DFT results

[r2SCAN ΔSCF] monoclinic HfO2(010) between W(110) electrodes, W atom (bonded to 2 O at 2.10 to 2.14 Å and 6 W at 2.66 to 3.29 Å; in the electrode's outer plane) in a stack (remark: atoms' shifts narrowly missed their lab check; one small model of the interface): EB(W 4f7/2) relative to EF, calibrated to one measured peak = 31.57 eV, relative W 4f binding energy (mean line inside the electrode set to zero) = 0.55 eV
[r2SCAN ΔSCF on r2SCAN+rVV10 geometries] clean W(110), surface W atom (bonded to 10 W, and to 2 C of the adsorbate; level with the adsorbate-free surface's top heavy atom; one of 2 alike) beside intact adsorbed pyrrole, coverage = 0.88/nm2 (remark: its lab check passed, but had no case like this): EB(W 4f7/2) (EF = 0, calibrated to one experimental line) = 30.98 eV, W 4f7/2 BE shift from the substrate signal = -0.41 eV, initial-state contribution to the substrate-referenced tungsten 4f7/2 binding-energy shift = -0.31 eV, screening component of the substrate-referenced tungsten 4f7/2 binding-energy shift = -0.10 eV
[RPBE ΔSCF on r2SCAN+rVV10 geometries] gaseous tungsten hexafluoride (WF6), W atom (bonded to 6 F), single molecule in vacuum (remark: its lab check passed, but lacked some of these elements; its calibration, in a metal, may not carry over; functionals disagree widely; less sure for a transition metal in a compound): EB(W 4f7/2) (E_vac = 0, calibrated to one experimental line) = 45.18 eV
[PBEsol ΔSCF on r2SCAN+rVV10 geometries] bare RuAl(110), W atom (in Cl4W; bonded to 4 Cl, and to 2 Ru and 2 Al of the surface) of reacted WCl6 (split into Cl4W (on Al and Ru) and 2 × Cl (on Al and Ru)), coverage 1.00 per nm² (remark: its lab check passed, but had no case like this; its calibration, in a metal, may not carry over; other products may be lower; less sure for a transition metal in a compound): EB(W 4f7/2) (EF = 0, calibrated to one experimental line) = 32.53 eV
[PBEsol ΔSCF on r2SCAN+rVV10 geometries] bare NiSi (010) substrate (Pnma axes, b < a, c), W atom (in F5W; bonded to 5 F, and to Si of the surface) of reacted WF6 (split into F5W (on Si) and F (on Si)), coverage = 0.89/nm2 (remark: its lab check passed, but had no case like this; the thin slab distorts; the surface is metastable, as it has a lower form; its calibration, in a metal, may not carry over; other products may be lower; less sure for a transition metal in a compound): EB(W 4f7/2) (EF = 0, calibrated to one experimental line) = 33.64 eV